DFT results

[optB88-vdW//rev-vdW-DF2] the reaction SiBr2Cl2* → SiBrCl2* + Br* on Si-terminated Mo5Si3(110) (remark: not checked against measurements): reaction energy (each species adsorbed separately) = -1.75 eV
[HISS] oxygen vacancy near the a-HfO₂/a-InGa₃Zn₂O₈ interface, layer: amorphous HfO₂, distance from interface 2: 5.5 Å, bonded atoms: 4 Hf (remark: one site in one model; shallow levels aren't counted; a nearby site is lower; a lower state of another sort isn't counted; a lower structure may be missing): stable charge with the Fermi level at the VBM of amorphous InGa3Zn2O8 = 2 e, stable charge with the Fermi level at the CBM of amorphous InGa3Zn2O8 = 1 e
[DFT (LDA)] polar orthorhombic ZrO₂ (space group 29) with a cation-site Ce fraction of 6.25%, (001) layer under equibiaxial strain of -2%, one Zr₃₀Ce₂O₆₄ special quasi-random cell, domain-wall-free switching with interchange of spacer and polar sublayers (remark: the same calculation in r2SCAN+rVV10 missed its lab check; real films switch at far lower fields): intrinsic coercive field from the path's steepest slope (forward) = 9.5 MV/cm, intrinsic coercive field from the path's steepest slope (backward) = 9.5 MV/cm
[r²SCAN ΔSCF on r²SCAN+rVV10 geometries] α-cristobalite SiO2(101) with 4.9 single silanols per nm², O atom (in C3H11HfO3Si; bonded to H and Hf; accepting an H bond from O; one of 2 alike) of the adsorbed product of the step Hf-O-H* + SiMe3(NMe2) → Hf-O-SiMe3* + HNMe2 (earlier: HfCl4 binds at O-H and loses Cl as HCl, then H2O replaces the grafted group's Cl with OH, releasing HCl (three times)), coverage 0.61 per nm² (remark: its lab check passed, but had no case like this; the product may have lower forms): core-level O 1s binding energy (from the vacuum level of the adsorbate-free surface, calibrated to one measured line) = 537.64 eV, core-level O 1s binding-energy shift (relative to the substrate's own line) = -0.33 eV, initial-state part of the O 1s shift (relative to the substrate's own line) = -0.30 eV, final-state (screening) part of the O 1s shift (relative to the substrate's own line) = -0.03 eV